Calculated properties

Q: What does r2SCAN give for Rb substituting for Ba in BaCu3O4 [Cmmm] (1 in 4)?
A: The net spin magnetization integrated over the cell is 3 Bohr magnetons and the maximum site-projected spin moment is 0.524 Bohr magnetons.

Q: What does PBEsol give for neutral Te_{Pd} (site 1 of 5) in CrPd14Te [P4/mmm] (32-atom cell) (remark: doubtful)?
A: The net spin magnetization integrated over the cell is 5.443 Bohr magnetons.

Task: estimate the r2SCAN+D3(BJ) result for Cd_{B} in copper(I) tetracyanoborate [P-43m] (1 in 4).
Answer: net spin magnetization integrated over the cell 1 Bohr magnetons and maximum site-projected spin moment 0.213 Bohr magnetons

Task: estimate the PBEsol result for Ga substituting for Si in SiO2 [Pnnm] (1 in 16).
Answer: net spin magnetization integrated over the cell 1 Bohr magnetons and maximum site-projected spin moment 0.162 Bohr magnetons

Task: estimate the GAM result for Ir_{Co} (3-fold site) in Rb5Co2O4 [P-1] (1 in 8).
Answer: net spin magnetization integrated over the cell 18 Bohr magnetons and maximum site-projected spin moment 2.315 Bohr magnetons

Q: What does mTASK give for neutral V_{Be} in SrBe2PAs [I4mm] (25-atom cell) (remark: doubtful: the moment doesn't fit the electron count, so bands are partly filled on this k-mesh)?
A: The net spin magnetization integrated over the cell is 0.732 Bohr magnetons and the maximum site-projected spin moment is 0.082 Bohr magnetons.

Q: What does rMS-RPBEl give for neutral V_{Sn} (site 3 of 6) in Sn6GeSi5 [P3m1] (36-atom cell) (remark: doubtful)?
A: The net spin magnetization integrated over the cell is 0.002 Bohr magnetons.

Q: What does sX-LDA give for O_{N} (site 1 of 2) in Ba2CN2BrI [Cm] (1 in 8) (remark: doubtful)?
A: The net spin magnetization integrated over the cell is 0.500 Bohr magnetons and the maximum site-projected spin moment is 0.017 Bohr magnetons.

Q: What does PBEsol give for P_{O} in ferroelectric lithium tantalate [R3c] (1 in 24)?
A: The net spin magnetization integrated over the cell is 1 Bohr magnetons and the maximum site-projected spin moment is 0.382 Bohr magnetons.

Q: What does DD-RSH-CAM give for a neutral Ge vacancy (site 1 of 2) in Ge2Si5 [I-4m2] (70-atom cell)?
A: The net spin magnetization integrated over the cell is 0.000 Bohr magnetons and the maximum site-projected spin moment is 0.000 Bohr magnetons.

Q: What does r2SCAN give for As_{P} in LaFe2PN [Cmcm] (1 in 6) (remark: doubtful: the cells may be in different spin or electronic states, so their differences needn't come from the stated change)?
A: The net spin magnetization integrated over the cell is 28.69 Bohr magnetons.

Q: What does rVV10 give for Au_{Mo} in zinc molybdate [P2/c] (1 in 4)?
A: The net spin magnetization integrated over the cell is 0.999 Bohr magnetons and the maximum site-projected spin moment is 0.245 Bohr magnetons.